1. orthorhombic Pd₂B(110) on a monoclinic HfO₂(111̄) substrate: r²SCAN+rVV10 shortest distance across 2.19 Å, interface dipole 0.242 eV